Computed values

When NbCo3 (space group Pmmn, no. 59) is calculated with r2SCAN meta-GGA, the electronic DOS in a window of about ±0.2 eV centered on the Fermi energy is 0.919 states/eV per atom, the spin polarization ratio near the Fermi energy is -49.11 % and the maximum spin magnetic moment on a single atom is 1.025 μB. We ran HSE06 hybrid DFT on FeCo3Ga2 (101) (space group P4/mmm, no. 123) (10.8 Å film) and found that its electronic DOS in a window of about ±0.2 eV centered on the Fermi energy is 0.270 states/eV per atom, its spin polarization ratio near the Fermi energy is 5.34 % and its maximum spin magnetic moment on a single atom is 3.400 μB. We ran HSE06 hybrid DFT on Ni3ZnAl2 (110) (space group P4/mmm, no. 123) (8.1 Å film) and found that its electronic DOS in a window of about ±0.2 eV centered on the Fermi energy is 0.320 states/eV per atom. When BaCrS3 (10-10) (space group P63/mmc, no. 194) (5.7 Å film) is calculated with r2SCAN meta-GGA, the electronic DOS in a window of about ±0.2 eV centered on the Fermi energy is 0.394 states/eV per atom, the spin polarization ratio near the Fermi energy is 73.27 % and the maximum spin magnetic moment on a single atom is 2.376 μB. When UWC2 (100) (space group Pnma, no. 62) (11.2 Å film) is calculated with r2SCAN meta-GGA, the electronic DOS in a window of about ±0.2 eV centered on the Fermi energy is 1.030 states/eV per atom. We ran DFT-LDA on BaCuBiAs (100) (space group P4/nmm, no. 129) (4.4 Å film) (remark: doubtful) and found that its electronic DOS in a window of about ±0.2 eV centered on the Fermi energy is 0.401 states/eV per atom. We ran r2SCAN meta-GGA on BaNiGe (100) (space group P4/nmm, no. 129) (10.3 Å film) and found that its electronic DOS in a window of about ±0.2 eV centered on the Fermi energy is 0.799 states/eV per atom. When HfTaC2 (100) (space group P4/nmm, no. 129) (9.6 Å film) is calculated with HLE17, the electronic DOS in a window of about ±0.2 eV centered on the Fermi energy is 0.358 states/eV per atom.